Computed values

formula	symmetry	system	method	atomic volume [Å^3/atom]
In3GaP3As	Pm, monoclinic	P = 6 GPa	N12-SX	23